Simulation summary

orthorhombic ZnCd3O4 (space group Cmmm) was studied in PBEsol, where its volume per atom equals 12 Å³/atom. Pt5S3Se5Te2 (space group P3m1) (at 6 GPa) was studied in rVV10, where its volume per atom equals 20 Å³/atom. orthorhombic CuCsSe (space group Cmcm) was studied in AM05 (remark: doubtful: it relaxed to a cell whose proportions differ from the given one's by over 8%), where its volume per atom equals 39 Å³/atom. monoclinic SnCdO3 (space group P21/m) (-0.75% uniaxial deformation along [010]) was studied in PBEsol, where its volume per atom equals 15 Å³/atom. Within HSE06, tetragonal ZnAgAu2 (space group P4/mmm) (under 8 GPa) is found to have a volume per atom of 16 Å³/atom. La2Al2SeS3 (space group Pm) was studied in r²SCAN, where its volume per atom equals 22 Å³/atom. rhombohedral Pd3Cd2Si (space group R-3m) was studied in PBEsol, where its volume per atom equals 16 Å³/atom. orthorhombic MgCa2Te2S (space group Immm) was studied in LDA, where its volume per atom equals 26 Å³/atom.